Computed values

formula, space group, system, functional, remark, result
4H-carborundum, -, "Ag dopant on a C site, on the 2b site with 4 Si neighbours at a mean 1.88 Å", r²SCAN with HSE06 band edges, a lower state may be missing, zero phonon line (hole capture at charge +1) 1.76 eV; relaxation energy (hole capture at charge +1) 0.25 eV; mean phonon energy (hole capture at charge +1) 74 meV; classical barrier to nonradiative capture (hole capture at charge +1) 2.28 eV; emission width at 300 K (hole capture at charge +1) 0.34 eV
wurtzite cadmium(II) selenide, -, Cr interstitial, DD-RSH-CAM, a lower state may be missing; this method missed its lab check on levels, zero phonon line (hole capture at charge +1) 1.37 eV; relaxation energy (hole capture at charge +1) 0.56 eV; mean phonon energy (hole capture at charge +1) 17 meV; lower bound on the Huang Rhys factor (hole capture at charge +1) 33.4; classical barrier to nonradiative capture (hole capture at charge +1) 0.29 eV; emission peak if radiative (hole capture at charge +1) 0.81 eV
ferroelectric orthorhombic zirconium(IV) oxide, -, Ni interstitial, r²SCAN with HSE06 band edges, a lower state may be missing, zero phonon line (electron capture at charge +2) 2.98 eV; relaxation energy (electron capture at charge +2) 1.65 eV; mean phonon energy (electron capture at charge +2) 44 meV; lower bound on the Huang Rhys factor (electron capture at charge +2) 37.3; classical barrier to nonradiative capture (electron capture at charge +2) 0.27 eV; emission width at 300 K (electron capture at charge +2) 0.76 eV
YAG (Y3Al5O12), Ia-3d, Hf on Y's site, HSE, this method missed its lab check on levels, zero phonon line (hole capture at charge 0) 5.48 eV; relaxation energy (hole capture at charge 0) 0.99 eV; mean phonon energy (hole capture at charge 0) 72 meV; lower bound on the Huang Rhys factor (hole capture at charge 0) 13.7; classical barrier to nonradiative capture (hole capture at charge 0) 5.06 eV; emission peak if radiative (hole capture at charge 0) 4.48 eV